Calculated properties

crystal	space group	functional	⟨ρλ⟩ (orientational average) [10⁻¹⁶ Ω m²]	resistivity–mean free path product in the basal plane [10⁻¹⁶ Ω m²]	ρλ along the c-axis [10⁻¹⁶ Ω m²]	ν (Hill average)	longitudinal wave velocity of the polycrystalline aggregate [km/s]	polycrystalline shear wave velocity [km/s]
AlVW	P3m1	PBEsol	17.10	14.99	23.81	0.310	5.715	3.001